Calculated properties

compound & system & method & remark & initial-state contribution to the O 1s binding energy shift from the average over O atoms in the defect-free film [eV] & initial-state ΔBE(O 1s) vs. the same atom without the defect [eV] \\
\hline
amorphous InGaZnO$_{4}$ & O atom (bonded to 3 In; 3.81 Å from the defect) at an O vacancy (charge 0; the missing O was bonded to 2 In and 1 Ga; nearest metals Ga at 1.7 Å, In at 1.9 Å, In at 2.7 Å, In at 3.5 Å and In at 3.6 Å) & r2SCAN & not checked against measurements; a learned potential made the glass; with the core hole its sign may differ & -0.55 & -0.13 \\